DFT results

Formula, Space group, Case, Theory, Remark, Result, experiment
Ga2Al3As4Sb, R3m, -, DFT (PBEsol), doubtful: the gap is so narrow that the bands may be crossed or inverted, computed band gap 0.09 eV, -
CdSeTe3Zn3, #160, -, PET-OMAD-S (machine-learned potential), -, bulk modulus 49 GPa, -
KP2, #227, -, r2SCAN meta-GGA, doubtful, density of states within about 0.4 eV of the Fermi level 0.575 states/eV per atom, -
NbSeTe, #164, "ultrathin sheet, 2 layers", PBE+rVV10L, -, computed band gap 0.00 eV, -
In2AlP3, Imm2, "(100) surface, 8.1 Å film", DFT (PBEsol), -, mean distance to the nearest neighbour 2.410 Å; distance between the film's outermost nuclei 6.599 Å; shortest distance between two atoms 2.330 Å, -
CNbSTa, #44, "(010)-oriented surface, 4.7 Å film", DFT (PBEsol), -, mean distance to the nearest neighbour 2.234 Å; distance between the film's outermost nuclei 3.188 Å; shortest distance between two atoms 2.084 Å, -
Ga2SSe, #156, "ultrathin sheet, 1 layer", RPBE+D3, -, computed band gap 2.33 eV, -
CoPd, #166, "(10-10)-oriented surface, 6.1 Å film", PET-OMat-S (machine-learned potential), -, surface energy 1.58 J/m2, -
Ge4S2SeTe, #6, -, GLLB-SC, -, hole mass (harmonic mean over directions) 0.551 m_e, -
AlN4Sc2Y, #119, -, MACE-MPA-0+D3(BJ) (machine-learned potential), -, volume 11.4 Å³/atom, -
theta-Al2O3, -, -, HSE06@PBE, -, computed smallest direct gap 6.518 eV, "Al2O3 (α, R-3c): band gap 8.8 eV (direct)"
TaNbP2, Pc, -, DFT (PBE), doubtful: the gap is so narrow that the bands may be crossed or inverted, computed smallest direct gap 0.025 eV, -
Pb4Se3S, Pm-3m, -, PET-OMat-S (machine-learned potential), -, bulk modulus 47 GPa, -
Bi2EuIn2, #164, -, DFT (PBEsol), -, lattice constant a 5.301 Å; lattice constant c 6.519 Å; density 8.367 g/cm³; mean distance to the nearest neighbour 3.148 Å; shortest distance between two atoms 3.057 Å, -
AgFeAs, P4/nmm, "(001) surface, 12.0 Å film", DFT (PBEsol), doubtful, surface energy 0.87 J/m2, -
MoSeTe, P-3m1, "sheet, 5 layers", DFT-LDA, doubtful, ionization energy 4.37 eV, -
Cl8Li4MnNa2, #139, -, MACE-MPA-0 (machine-learned potential), -, energy of formation -1.76 eV/atom, -
NiSi, #59, "(001)-oriented surface, 18.7 Å film", DFT (PBEsol), -, density of states within about 0.2 eV of the Fermi level 0.356 states/eV per atom, -
Br5Cl3TaY, #1, -, PET-OMat-S+D3(BJ) (machine-learned potential), -, energy of formation -1.70 eV/atom, -
Al4As3Ga4P5, #8, "neutral antisite arsenic on the phosphorus sublattice (As_P) (site 1 of 5), 32-atom cell, from the pure elements", RPBE, doubtful: it includes the strain energy of another functional's geometry, defect formation energy 0.32 eV, -
CaF4Sr, #166, "neutral fluorine self-interstitial (F_i), 24-atom cell, from the pure elements", DFT (PBEsol), -, defect formation energy 0.76 eV, -
Ba2S6ScTa, #148, "(11-20)-oriented surface, 14.1 Å film", DFT (PBE), -, mean distance to the nearest neighbour 2.532 Å; distance between the film's outermost nuclei 13.30 Å; shortest distance between two atoms 2.278 Å, -
PtSi2Ti, -, "(010) thin film, about 9 Å thick (on the ordered crystal's own axes), with Al for the outermost Si", DFT (PBEsol), -, density of states within about 0.2 eV of the Fermi level 0.613 states/eV per atom, -
AuCuSn2, -, "(10-10) thin film, about 8 Å thick", DFT (PBE), -, lattice constant a 4.316 Å; lattice constant b 5.324 Å; mean distance to the nearest neighbour 2.678 Å; height between the outermost atoms 5.798 Å, -